With PBE0-D3(BJ) on r2SCAN+rVV10 geometries, we obtain for the reaction Si-N + HBr → Si-Br + H-N of one molecule with one Si-N bond in amorphous SiOCN with 11 at.% H (Si40O40N18C10H14 model) (bond of 1.75 Å with low transition-state and product energies, the attacked Si with 2 O and 2 N, the leaving N in 3-fold Si coordination at 125° and 126° to the bond) (remark: not checked against measurements; the glass is a bond-switching model) an energy of the unreacted molecule adjacent to the bond vs. the isolated molecule and guest-free glass of -0.63 eV.
With r2SCAN+rVV10, we obtain for the reaction Si-CH3 + CH3OH → Si-OCH3 + CH4 of one molecule with one Si-CH3 bond in non-crystalline SiC hydrogenated to 42 at.% H (cell formula Si40C44H60) (one representative site: d(Si–C) = 1.88 Å, attacked Si neighbors 4 C, leaving C neighbors 3 H + 1 Si, ∠Si–C–X = 106°, 108°, 120° from this bond) (remark: not checked against measurements; the glass is a bond-switching model) an energy of the unreacted molecule adjacent to the bond vs. the isolated molecule and guest-free glass of 0.34 eV.
With PBE0-D3(BJ) on r2SCAN+rVV10 geometries, we obtain for the reaction Si-CH3 + HBr → Si-Br + CH4 of one molecule with one Si-CH3 bond in organosilicate glass (SiCOH) with one methyl group to each Si (modelled as Si22C22O33H66) (at one 1.85 Å bond picked for a low transition state, with the attacked Si bonded to 2 O and 2 C, and the leaving C to 3 H and 1 Si at angles of 111°, 111° and 113° to the bond) (remark: not checked against measurements; the glass is a bond-switching model) an energy of the unreacted molecule adjacent to the bond vs. the isolated molecule and guest-free glass of -0.34 eV.
With PBE0-D3(BJ) on r2SCAN+rVV10 geometries, we obtain for the reaction Si-OH + HBr → Si-Br + H2O of one molecule with one Si-OH bond in a-SiO2 with OH:Si = 1:6 (Si36O75H6 cell) (one bond selected for low product energy, r = 1.62 Å, CN(attacked Si) = 4 O, CN(leaving O) = 1 H + 1 Si, angle at the leaving atom 118°) (remark: not checked against measurements; the glass is a bond-switching model) an energy of the unreacted molecule adjacent to the bond vs. the isolated molecule and guest-free glass of -0.59 eV.
Calculations on the reaction Si-O + NH3 → Si-NH2 + H-O of one molecule with one Si-O bond in vitreous TiSi2O6 (at one Si–O–Ti linkage of 159° chosen for a low-energy product, scissile bond 1.61 Å, 4 O around the attacked Si, 1 Si and 1 Ti around the leaving O) with PBE0-D3(BJ) on r2SCAN+rVV10 geometries (remark: not checked against measurements; a learned potential made the glass; other bonds change too; the search is unsure in glasses with a metal; includes a lasting rearrangement of the glass) yield an energy of the unreacted molecule adjacent to the bond vs. the isolated molecule and guest-free glass of -0.61 eV.
Calculations on the reaction Ti-O + CH3OH → Ti-OCH3 + H-O of one molecule with one Ti-O bond in vitreous TiO2 (at a typical 1.95 Å bond making Ti–O–Ti angles of 107° and 135°, target Ti bonded to 6 O, leaving O to 3 Ti) with PBE0-D3(BJ) on r2SCAN+rVV10 geometries (remark: not checked against measurements; a learned potential made the glass; other bonds change too; the search is unsure in glasses with a metal) yield an energy of the unreacted molecule adjacent to the bond vs. the isolated molecule and guest-free glass of 2.81 eV.
Calculations on the reaction Si-O + H2 → Si-H + H-O of one molecule with one Si-O bond in vitreous MgSiO3 (scission of one typical 1.73 Å bond, first shell of attacked Si: 4 O, of departing O: 2 Si + 1 Mg, O-centered angles involving this bond 94° and 158°) with r2SCAN on r2SCAN+rVV10 geometries (remark: not checked against measurements; a learned potential made the glass; the search is unsure in glasses with a metal) yield an energy of the unreacted molecule adjacent to the bond vs. the isolated molecule and guest-free glass of 1.14 eV.
Calculations on the reaction B-O + H2S → B-SH + H-O of one molecule with one B-O bond in Si28B6P4O75 glass (a borophosphosilicate with Si, B and P in the atomic proportions 14:3:2) (one typical site, d(B–O) = 1.35 Å, ∠B–O–Si = 142°, attacked B coordination 3 O, leaving O coordination 1 B + 1 Si) with PBE0-D3(BJ) on r2SCAN+rVV10 geometries (remark: not checked against measurements; the glass is a bond-switching model) yield an energy of the unreacted molecule adjacent to the bond vs. the isolated molecule and guest-free glass of -0.14 eV.
Calculations on the reaction Zn-O + H2 → Zn-H + H-O of one molecule with one Zn-O bond in vitreous InGaZnO4 (at one 2.05 Å bond chosen for a low-lying TS, where the attacked Zn has 4 O neighbors and the leaving O has 2 Ga and 2 Zn, at 99°, 113° and 126° to the bond) with rev-vdW-DF2 on r2SCAN+rVV10 geometries (remark: not checked against measurements; a learned potential made the glass; the search is unsure in glasses with a metal) yield an energy of the unreacted molecule adjacent to the bond vs. the isolated molecule and guest-free glass of -0.02 eV.
Calculations on the reaction Ge-Se + NH3 → Ge-NH2 + H-Se of one molecule with one Ge-Se bond in amorphous GeSe (at one 2.5 Å bond picked for a low transition state, with the attacked Ge bonded to 2 Se, and the leaving Se to 2 Ge at an angle of 93° to the bond) with rev-vdW-DF2 on r2SCAN+rVV10 geometries (remark: not checked against measurements; a learned potential made the glass) yield an energy of the unreacted molecule adjacent to the bond vs. the isolated molecule and guest-free glass of -0.31 eV.
With r2SCAN on r2SCAN+rVV10 geometries, we obtain for the reaction Si-Si + HCl → Si-Cl + H-Si of one molecule with one Si-Si bond in amorphous Si44O66 (SiOₓ, x = 1.5) (selected typical bond: 2.37 Å, target Si coordination: 3 O and 1 Si, leaving Si coordination: 2 O and 2 Si, angles to the bond at the leaving atom: 99°, 109°, 117°) (remark: not checked against measurements; the glass is a bond-switching model) an energy of the unreacted molecule adjacent to the bond vs. the isolated molecule and guest-free glass of 1.12 eV.
With PBE0-D3(BJ) on r2SCAN+rVV10 geometries, we obtain for the reaction B-N + CH3OH → B-OCH3 + H-N of one molecule with one B-N bond in amorphous SiBCN with 8 at.% H (Si28B24N54C8H10 model) (one typical site, d(B–N) = 1.51 Å, attacked B bound to 2 N + 1 C, leaving N to 1 B + 2 Si, ∠(attacked–leaving–neighbor) = 124°, 140°) (remark: not checked against measurements; the glass is a bond-switching model; this glass's gap and easiest reactions may be those of defects) an energy of the unreacted molecule adjacent to the bond vs. the isolated molecule and guest-free glass of -0.64 eV.
Calculations on the reaction Si-O + HBr → Si-Br + H-O of one molecule with one Si-O bond in amorphous Si4O5N2 (at one 1.62 Å bond picked for a low transition state, with the attacked Si bonded to 2 O and 2 N, and the leaving O to 2 Si at an angle of 132° to the bond) with rev-vdW-DF2 on r2SCAN+rVV10 geometries (remark: not checked against measurements; a learned potential made the glass) yield an energy of the unreacted molecule adjacent to the bond vs. the isolated molecule and guest-free glass of -0.34 eV.
Calculations on the reaction Sn-O + H2 → Sn-H + H-O of one molecule with one Sn-O bond in vitreous SnO2 (breaking one 2.05 Å bond, chosen for its low saddle-point energy, between an attacked Sn with 5 O ligands and a leaving O linking 3 Sn at 102° and 131° to the bond) with r2SCAN on r2SCAN+rVV10 geometries (remark: not checked against measurements; a learned potential made the glass; other bonds change too; the search is unsure in glasses with a metal) yield an energy of the unreacted molecule adjacent to the bond vs. the isolated molecule and guest-free glass of 0.46 eV.
With r2SCAN+rVV10, we obtain for the reaction Ge-Se + H2O → Ge-OH + H-Se of one molecule with one Ge-Se bond in amorphous GeSe2 (at one 2.4 Å bond picked for a low product, with the attacked Ge bonded to 4 Se, and the leaving Se to 1 Se and 1 Ge at an angle of 108° to the bond) (remark: not checked against measurements; a learned potential made the glass) an energy of the unreacted molecule adjacent to the bond vs. the isolated molecule and guest-free glass of -0.21 eV.
With PBE0-D3(BJ) on r2SCAN+rVV10 geometries, we obtain for the reaction Si-Si + NH3 → Si-NH2 + H-Si of one molecule with one Si-Si bond in Si52N56H16 supercell representing Si-rich amorphous SiN:H with 13 at% H (selected typical bond: 2.34 Å, target Si coordination: 3 N and 1 Si, leaving Si coordination: 2 N and 2 Si, angles to the bond at the leaving atom: 98°, 118°, 121°) (remark: not checked against measurements; the glass is a bond-switching model; other bonds change too) an energy of the unreacted molecule adjacent to the bond vs. the isolated molecule and guest-free glass of 0.88 eV.
With PBE0-D3(BJ) on r2SCAN+rVV10 geometries, we obtain for the reaction B-O + HCl → B-Cl + H-O of one molecule with one B-O bond in BSG oxide with a 4:15 B-to-Si atomic ratio (simulation cell Si30B8O72) (at one 1.37 Å bond of the attacked BO3 unit, selected for low transition-state energy, the leaving O bridging 1 B and 1 Si at an angle of 130°) (remark: not checked against measurements; the glass is a bond-switching model) an energy of the unreacted molecule adjacent to the bond vs. the isolated molecule and guest-free glass of -0.47 eV.
With r2SCAN+rVV10, we obtain for the reaction Nb-O + CH3OH → Nb-OCH3 + H-O of one molecule with one Nb-O bond in amorphous Nb2O5 (at one 2.05 Å bond picked as typical, with the attacked Nb bonded to 7 O, and the leaving O to 2 Nb at an angle of 110° to the bond) (remark: not checked against measurements; a learned potential made the glass; other bonds change too; the search is unsure in glasses with a metal) an energy of the unreacted molecule adjacent to the bond vs. the isolated molecule and guest-free glass of -0.62 eV.
Calculations on the reaction Si-O + HBr → Si-Br + H-O of one molecule with one Si-O bond in amorphous Si40O70 (SiOₓ, x = 1.75) (single site chosen for a low-energy product: bond length 1.64 Å, Si under attack with 4 O neighbors, departing O with 2 Si neighbors and a bond angle of 128°) with rev-vdW-DF2 on r2SCAN+rVV10 geometries (remark: not checked against measurements; the glass is a bond-switching model) yield an energy of the unreacted molecule adjacent to the bond vs. the isolated molecule and guest-free glass of 0.00 eV.
With r2SCAN+rVV10, we obtain for the reaction Si-C + CH3OH → Si-OCH3 + H-C of one molecule with one Si-C bond in amorphous Si42C10O64 cell representing H-free SiOC with 9 at.% C (attack at Si with 2 O and 2 C nearest neighbors, breaking a typical 1.93 Å bond to C, which has 4 Si neighbors and bond angles of 109°, 113° and 117° with that bond) (remark: not checked against measurements; the glass is a bond-switching model; other bonds change too) an energy of the unreacted molecule adjacent to the bond vs. the isolated molecule and guest-free glass of -0.85 eV.
Calculations on the reaction In-O + NH3 → In-NH2 + H-O of one molecule with one In-O bond in vitreous In2O3 (one 2.1 Å bond, chosen for its low-lying saddle point, between the attacked In (bonded to 5 O) and the leaving O (bonded to 4 In, at 109°, 122° and 123° to the bond)) with r2SCAN on r2SCAN+rVV10 geometries (remark: not checked against measurements; a learned potential made the glass; other bonds change too; the search is unsure in glasses with a metal; includes a lasting rearrangement of the glass) yield an energy of the unreacted molecule adjacent to the bond vs. the isolated molecule and guest-free glass of 0.91 eV.
With r2SCAN+rVV10, we obtain for the reaction Se-Se + HF → Se-F + H-Se of one molecule with one Se-Se bond in vitreous As2Se3 (one 2.35 Å Se–Se bond picked for a low transition state, attacked Se bonded to 1 Se and 1 As, leaving Se bonded to 1 Se and 1 As at 92° to the bond) (remark: not checked against measurements; a learned potential made the glass) an energy of the unreacted molecule adjacent to the bond vs. the isolated molecule and guest-free glass of -0.45 eV.
With r2SCAN+rVV10, we obtain for the reaction Si-O + NH3 → Si-NH2 + H-O of one molecule with one Si-O bond in vitreous Y2Si2O7 (attack at the Si of one SiO4 unit, 1.67 Å bond taken as typical, leaving O shared by 2 Si with a bridging angle of 123°) (remark: not checked against measurements; a learned potential made the glass; other bonds change too; the search is unsure in glasses with a metal) an energy of the unreacted molecule adjacent to the bond vs. the isolated molecule and guest-free glass of 2.06 eV.
With PBE0-D3(BJ) on r2SCAN+rVV10 geometries, we obtain for the reaction Al-O + H2O → Al-OH + H-O of one molecule with one Al-O bond in vitreous LaAlO3 (one scissile bond (1.71 Å, chosen for a low TS), attacked Al center bound to 4 O, leaving-group O to 1 Al and 2 La at 128° and 130° to the scissile bond) (remark: not checked against measurements; a learned potential made the glass; other bonds change too; the search is unsure in glasses with a metal; includes a lasting rearrangement of the glass) an energy of the unreacted molecule adjacent to the bond vs. the isolated molecule and guest-free glass of -0.38 eV.
Calculations on the reaction Si-CH3 + CH3OH → Si-OCH3 + CH4 of one molecule with one Si-CH3 bond in methylated silica glass (SiCOH) with three Si atoms per methyl group (simulation cell Si30C10O55H30) (typical bond of 1.83 Å, Si under attack with bonds to O at 1.61, 1.63, 1.65 Å and to C at 1.83 Å, leaving C bonded to 3 H and 1 Si, making 110°, 111° and 112° with the bond) with rev-vdW-DF2 on r2SCAN+rVV10 geometries (remark: not checked against measurements; the glass is a bond-switching model) yield an energy of the unreacted molecule adjacent to the bond vs. the isolated molecule and guest-free glass of -0.46 eV.
Calculations on the reaction C-C + HBr → C-Br + H-C of one molecule with one C-C bond in amorphous hydrogenated carbon (a-C:H) containing 36 at.% hydrogen (C96H54 model) (selected typical bond: 1.58 Å, target C coordination: 2 H and 2 C, leaving C coordination: 1 H and 3 C, angles to the bond at the leaving atom: 101°, 106°, 113°) with r2SCAN on r2SCAN+rVV10 geometries (remark: not checked against measurements; the glass is a bond-switching model) yield an energy of the unreacted molecule adjacent to the bond vs. the isolated molecule and guest-free glass of 1.16 eV.
Calculations on the reaction Ge-O + NH3 → Ge-NH2 + H-O of one molecule with one Ge-O bond in vitreous GeO2 (one site chosen for a low-lying TS, d(Ge–O) = 1.77 Å, ∠Ge–O–Ge = 114°, 4 O on the attacked Ge, 2 Ge on the leaving O) with r2SCAN+rVV10 (remark: not checked against measurements; a learned potential made the glass) yield an energy of the unreacted molecule adjacent to the bond vs. the isolated molecule and guest-free glass of -0.76 eV.
Calculations on the reaction Ge-S + H2 → Ge-H + H-S of one molecule with one Ge-S bond in amorphous GeS2 (at one 2.26 Å bond picked as typical, with the attacked Ge bonded to 4 S, and the leaving S to 2 Ge at an angle of 83° to the bond) with PBE0-D3(BJ) on r2SCAN+rVV10 geometries (remark: not checked against measurements; a learned potential made the glass) yield an energy of the unreacted molecule adjacent to the bond vs. the isolated molecule and guest-free glass of -0.08 eV.
Calculations on the reaction Si-O + NH3 → Si-NH2 + H-O of one molecule with one Si-O bond in SiO2 (amorphous, densified) (one site chosen for a low-lying TS, d(Si–O) = 1.64 Å, ∠Si–O–Si = 122°, 4 O on the attacked Si, 2 Si on the leaving O) with r2SCAN+rVV10 (remark: not checked against measurements; the glass is a bond-switching model) yield an energy of the unreacted molecule adjacent to the bond vs. the isolated molecule and guest-free glass of -0.39 eV.
Calculations on the reaction Si-O + H2 → Si-H + H-O of one molecule with one Si-O bond in amorphous ZrSiO4 (at one 1.59 Å bond picked for a low transition state, with the attacked Si bonded to 4 O, and the leaving O to 1 Si and 1 Zr at an angle of 126° to the bond) with r2SCAN on r2SCAN+rVV10 geometries (remark: not checked against measurements; a learned potential made the glass; the search is unsure in glasses with a metal) yield an energy of the unreacted molecule adjacent to the bond vs. the isolated molecule and guest-free glass of 0.18 eV.
Calculations on the reaction La-O + NH3 → La-NH2 + H-O of one molecule with one La-O bond in amorphous La2O3 (at one 2.34 Å bond picked as typical, with the attacked La bonded to 7 O, and the leaving O to 4 La at angles of 96°, 102° and 102° to the bond) with PBE0-D3(BJ) on r2SCAN+rVV10 geometries (remark: not checked against measurements; a learned potential made the glass; other bonds change too; the search is unsure in glasses with a metal) yield an energy of the unreacted molecule adjacent to the bond vs. the isolated molecule and guest-free glass of -0.27 eV.
With rev-vdW-DF2 on r2SCAN+rVV10 geometries, we obtain for the reaction Y-O + H2 → Y-H + H-O of one molecule with one Y-O bond in vitreous Y2O3 (low-product bond of 2.28 Å, the attacked Y in 6-fold O coordination, the leaving O in 4-fold Y coordination at 89°, 100° and 134° to the bond) (remark: not checked against measurements; a learned potential made the glass; the search is unsure in glasses with a metal) an energy of the unreacted molecule adjacent to the bond vs. the isolated molecule and guest-free glass of 0.30 eV.